First-principles data

formula	symmetry	system	method	strain perpendicular to the (0001) plane [%]
delta-MoN	P63mc	-0.5% biaxial strain in the (0001) plane	DFT-PBE	0.296